Calculated properties

Task: estimate the GGA-PBEsol result for InB$_{6}$As$_{7}$ [R3, rhombohedral].
Answer: B$_{0}$ 119 GPa